bare C54-TiSi2(001), full inhibitor layer of pyridine (bound by pyridine → C5H4N* + H*), 1.57 nm² cell, 3.8 molecules per nm² by r2SCAN+rVV10 (remark: the slab has a lower form) -> mean length of the C-Si bonds to the surface 1.90 Å, mean length of the N-Ti bonds to the surface 2.18 Å, mean Bader charge of a molecule's largest adsorbed fragment -0.96 e, change in the cell's dipole moment from the uninhibited surface (positive if its positive end points outward) 1.19 e Å